Computed values

When AlLi₂S₃SeY [Pm, no. 6] is calculated with GGA-PBEsol, the B0 is 54 GPa.
We ran PET-OMAD-S (machine-learned potential) on AuMoZn [P4mm, no. 99] and found that its B0 is 174 GPa.
When CaF₄Ge [Amm2, no. 38] is calculated with r²SCAN, the B0 is 67 GPa.
We ran MACE-MPA-0 (machine-learned potential) on Zr5V [C2/m] and found that its B0 is 85 GPa.
We ran PET-MAD-S 1.6 (machine-learned potential) on Cl₄H₂KTl [I422, no. 97] and found that its B0 is 18 GPa.
When BaN₂Zr [I4̄2d, no. 122] is calculated with GGA-PBEsol, the B0 is 86 GPa.
We ran GGA-PBEsol on Cd2AlBiO6 [R3] and found that its B0 is 151 GPa.
When LaBiFeAlO6 [R3] is calculated with GGA-PBEsol (remark: not the ground state), the B0 is 164 GPa.